compound; space group; theory; remark; calculated electronic band gap [eV]; experiment
F7 Mo1 Sr1; P21; r²SCAN+U; -; 1.7; -
Ba1 La2 Ni1 O5; Immm; r²SCAN+U; -; 2.6; -
strontium zinc niobate; P-3m1; r²SCAN; -; 3.3; -
Ag4 Ba1 Te3; P4/mmm; r²SCAN+rVV10; -; 0.5; -
lead sulfide; Pm-3m; r²SCAN; -; 0.0; PbS (phase not stated): band gap = 0.4 eV (195 K)
orthorhombic thallium bromide; -; r²SCAN+rVV10; -; 2.4; TlBr (cubic, Pm-3m): band gap = 2.64 eV (4.2 K)
beta-calcium nitride; -; r²SCAN; -; 1.2; Ca3N2 (α, anti-bixbyite, Ia-3): band gap = 1.55 eV
Ba3 Ge2 N2; P21/m; r²SCAN+rVV10; -; 0.0; -
Al1 Cu2 Ga1 S4; I-42m; r²SCAN; -; 1.3; -
Ba1 Be1 F1 O4 P1; Cc; r²SCAN; -; 7.1; -
Cr2 O8 Zr1; P-3m1; r²SCAN+rVV10; -; 2.3; -
NbSbF10; P-1; r²SCAN+rVV10; -; 5.5; -
Mg1 S4 Sb2; C2/m; r²SCAN+rVV10; -; 1.5; -
LuNbO4; P2/c; r²SCAN; -; 3.8; -
Ca3 Li1 O6 Os1; R-3c; r²SCAN; -; 1.5; -
β-lead tellurite; -; r²SCAN; -; 3.2; -
CuSi2P3; Imm2; r²SCAN; -; 0.0; -
olivine-type NaTbGeO4; -; r²SCAN; 4f levels left out; 4.3; -
Ba1 La2 O5 Pt1; P4/mbm; r²SCAN; -; 2.7; -
Ge1 In7 O8 Pt1; F-43m; r²SCAN; -; 0.0; -
Ge1 Mg2 N4 Si1; Pmn21; r²SCAN; -; 3.1; -
ScSeS; C2/m; r²SCAN; -; 0.4; -
SrI3; P-1; r²SCAN+rVV10; -; 1.5; -
Cs1 La1 S2; R-3m; r²SCAN+rVV10; -; 2.8; -
NbV2C; Cmcm; r²SCAN; -; 0.0; -
spinel tricobalt tetraselenide; Fd-3m; r²SCAN; -; 0.3; -
As2 K2 Ni1; Cmcm; r²SCAN+rVV10; -; 0.3; -
Ba3CaGe2O8; P-3m1; r²SCAN; -; 5.0; -
Al2 H4 O9 Si2; P1; r²SCAN+rVV10; -; 5.8; -
Co1 Na3 O3; P-1; r²SCAN+U; -; 2.2; -
RbVO2(SO4)·3H2O; P21; r²SCAN; -; 3.3; -
Sr2Pd3O8; R-3m; r²SCAN; -; 0.8; -